tetragonal Y₂ScAu₂ (space group P4/mbm), (100)-oriented surface, 11.9 Å film by PET-OMAD-S (machine-learned potential) => surface energy 1.29 J/m2
monoclinic Hf₂Mo₃Ge₄ (space group P2₁/c), (100)-oriented surface, 12.8 Å film by PET-OMAD-S (machine-learned potential) => surface energy 1.79 J/m2